DFT results

* OH-terminated amorphous SiO2 (4.1 OH nm⁻²), band of the Si-O stretch of OH bonded to Si (the higher in wavenumber of 2 such; one mode per cell) at the reacting site after the step O-H* + O-Hf(OH)3* → (O)2Hf(OH)2* + H2O (earlier: HfCl4 binds at O-H and loses Cl as HCl, then H2O replaces the grafted group's Cl with OH, releasing HCl (three times)), 1.5 nm² per periodic cell: r²SCAN+rVV10 (remark: such values missed their lab check in r2SCAN+rVV10; one small patch, and a learned potential made the glass; the product may have lower forms) harm. freq. 1062 cm-1, ω_harm (D in place of H) 1022 cm-1
* H-passivated Si(100)-2×1 surface made up of H–Si–Si–H dimers, band of the C-C stretch of CH bonded to two C and Hf (mixed with the bend of CH bonded to two C and Hf; C-C stretch of CH3 bonded to C; the 3rd highest in wavenumber of 3 such; one mode per cell) at the reacting site after the step Si-H* + Hf(MeCp)2Me(OMe) → Si-Hf(MeCp)2(OMe)* + CH4, 1.2 nm² per periodic cell: r²SCAN+rVV10 (remark: the product may have lower forms) harm. freq. 1264 cm-1, ω_harm (D in place of H) 1218 cm-1